Simulation summary

Calculations on the etch step *CuI + *I → CuI2(g) (the Cu is an adatom, and takes I from the terrace) on Cu(100) with its terrace covered by 3.9 I per nm² (1.01 nm² surface cell) with rev-vdW-DF2//r2SCAN+rVV10 (remark: not checked against measurements; its electronic state is in doubt; the open-shell product is less sure) yield an overall activation barrier including product desorption (maximum energy increase from any state to a subsequent one) of 3.26 eV.